At the AM05 level, intermetallic PdNiIn2 in #225 shows an electronic density of states near the Fermi level (within about 0.2 eV) of 0.402 states/eV per atom and a ⟨vF⟩ of 8.636 10⁵ m/s. According to BLYP, intermetallic NbPt2 in #71 has an electronic density of states near the Fermi level (within about 0.2 eV) of 0.640 states/eV per atom and a ⟨vF⟩ of 5.576 10⁵ m/s. According to HSE, rock-salt TiC in Fm-3m (-1% uniaxial strain along [111]) has an electronic density of states near the Fermi level (within about 0.2 eV) of 0.099 states/eV per atom, an E_strained − E_unstrained of 1.482 meV atom⁻¹ and a tension-positive uniaxial stress of -4.954 GPa. According to TM, YZn3 in Pm-3m has an electronic density of states near the Fermi level (within about 0.2 eV) of 0.777 states/eV per atom and a ⟨vF⟩ of 5.038 10⁵ m/s. At the vdW-DF3-opt1 level, ReMoS3Te in P3m1 shows an electronic density of states near the Fermi level (within about 0.2 eV) of 0.362 states/eV per atom. According to GGA-PBEsol, intermetallic AlLaPt in #129 has an electronic density of states near the Fermi level (within about 0.2 eV) of 0.713 states/eV per atom, a GH of 15.12 GPa, an isotropic Young's modulus in the Voigt–Reuss–Hill (VRH) scheme of 42.78 GPa, an elastic stiffness coefficient c11 of 125.8 GPa, an elastic stiffness coefficient c12 of 68.80 GPa and an elastic stiffness coefficient c13 of 74.83 GPa. According to r²SCAN, intermetallic VMnIrNi in #47 (+1% uniaxial strain along [100]) (remark: doubtful) has an electronic density of states near the Fermi level (within about 0.2 eV) of 0.773 states/eV per atom, a ⟨vF⟩ of 3.228 10⁵ m/s, a spin polarization near the Fermi level of -41.03 %, a largest local spin magnetic moment μ_spin of 3.427 μB, an E_strained − E_unstrained of 0.631 meV atom⁻¹ and a tension-positive uniaxial stress of 1.547 GPa. According to N12, Ag2CdVTe4 in I-42m (-0.5% uniaxial strain along [001]) has an electronic density of states near the Fermi level (within about 0.2 eV) of 0.389 states/eV per atom, a spin polarization near the Fermi level of 97.67 %, a largest local spin magnetic moment μ_spin of 1.094 μB, an E_strained − E_unstrained of 0.042 meV atom⁻¹ and a tension-positive uniaxial stress of -0.103 GPa. At the GGA-PBEsol level, LuO3 in Cmcm shows an electronic density of states near the Fermi level (within about 0.2 eV) of 1.105 states/eV per atom. At the WC level, In2SnGeSe4 in P2/m shows an electronic density of states near the Fermi level (within about 0.2 eV) of 0.436 states/eV per atom. At the HSE level, EuCu2Sn2 in C2/m shows an electronic density of states near the Fermi level (within about 0.2 eV) of 0.323 states/eV per atom, a spin polarization near the Fermi level of -3.21 % and a largest local spin magnetic moment μ_spin of 6.969 μB. At the GGA-PBEsol level, lanthanum iron germanide (La3FeGe) in #99 shows an electronic density of states near the Fermi level (within about 0.2 eV) of 0.512 states/eV per atom. At the DFT-LDA level, intermetallic MgAlIn2 in #119 (+3% biaxial strain in the (001) plane, other dimensions held) shows an electronic density of states near the Fermi level (within about 0.2 eV) of 0.403 states/eV per atom, a ⟨vF⟩ of 12.18 10⁵ m/s and an avg. in-plane stress (+ = tension) of 3.034 GPa. According to optB86b-vdW, intermetallic MgTa2Sn in #123 (on the lattice of MgZr2Sn) has an electronic density of states near the Fermi level (within about 0.2 eV) of 0.515 states/eV per atom and a ⟨vF⟩ of 4.156 10⁵ m/s. According to TM, intermetallic Ag3CuAl6 in #164 has an electronic density of states near the Fermi level (within about 0.2 eV) of 0.260 states/eV per atom. According to optB88-vdW, ZrS in P4/nmm (+1.6% biaxial strain in the (110) plane, other dimensions held) has an electronic density of states near the Fermi level (within about 0.2 eV) of 0.735 states/eV per atom, an E_strained − E_unstrained of 8.330 meV atom⁻¹ and an avg. in-plane stress (+ = tension) of 4.447 GPa.